Computed values

We ran PET-MAD-S 1.6 (machine-learned potential) on AuLi (space group I41/amd) and found that its V/N is 16 Å3/atom. We ran PBEsol on Sc2Zr2FeRuCo2 (space group I4mm) and found that its V/N is 15 Å3/atom.